[rev-vdW-DF2] (110)-oriented silicon with hydrogen surface termination outside the reaction site, band of the symmetric Si-H stretch of SiH3 bonded to Ge (2 modes per cell) at the reacting site after the step Si2H6(g) → SiH3* + SiH3* (at two bonded surface atoms (bare Ge and bare Ge)), in-plane cell area of 1.3 nm² (remark: not checked against measurements; the product may have lower forms): infrared intensity (per cell, field normal to the surface) = 47 km/mol